First-principles data

Crystal & Space group & Case & Method & Remark & top zone-centre optical mode [1/cm] \\
\hline
B2 TiZn & Pm-3m & - & PBEsol & without LO-TO splitting & 234 \\
CuAu-ordered AlGaN2 & P-4m2 & +2% biaxial strain in the (001) plane, other dimensions held & PET-MAD-S 1.6+D3(BJ) (machine-learned potential) & without LO-TO splitting & 670 \\
zincblende SnGe & - & - & r2SCAN & without LO-TO splitting & 239 \\
PdCd$_3$ & Pm$\bar{3}$m & -3% uniaxial strain parallel to [001] & PET-OMAD-S (machine-learned potential) & without LO-TO splitting & 169 \\